Simulation summary

crystal; symmetry; case; functional; remark; result
tetragonal SiO2; No. 136; rutile-type structure, in tension along [110], other stresses relaxed; r2SCAN; past the first instability in r2SCAN; "distance between the Si-O neighbours that the load stretches most (at 5% tensile strain) 1.933 Å; distance between the Si-O neighbours that the load stretches most (at 7.5% tensile strain) 2.000 Å; distance between the Si-O neighbours that the load stretches most (at 10% tensile strain) 2.071 Å; distance between the Si-O neighbours that the load stretches most (at 12.5% tensile strain) 2.145 Å; distance between the Si-O neighbours that the load stretches most (at 15% tensile strain) 2.220 Å; distance between the Si-O neighbours that the load stretches most (at 17.5% tensile strain) 2.298 Å"
fluorinated monoclinic HfO2(001), with 7.6 bridging F per nm²; -; "C atom (bonded to 3 H and N; one of 4 alike) of intact adsorbed SiMe2(NMe2)2, coverage 0.95 per nm²"; r2SCAN on r2SCAN+rVV10 geometries; "one of several forms of this termination; the surface is metastable, as it has a lower form"; "Bader charge of C (ground state) 0.41 e; Bader charge of C (with the core hole, counting its charge) -0.73 e; adsorbate's gain of Bader electrons with the core hole (which overstates the charge transfer) 0.08; range of the initial-state C 1s shifts over the like atoms (highest less lowest) 0.20 eV"